Computed values

According to r2SCAN+U, iron tetrapolyvanadate (space group P4/mmm, #123) has a calculated least direct gap of 2.81 eV.
According to HSE06 hybrid DFT, Rb2SrSnTe4 (space group I-42m, #121) has a calculated band gap of 1.87 eV.
According to vdW-DF2, C3S2Cl4 (space group P-1, #2) has a calculated least direct gap of 1.64 eV.
At the r2SCAN+rVV10 level, TlTe3 (space group P4/mbm, #127) shows a volume of 32.4 Å³/atom.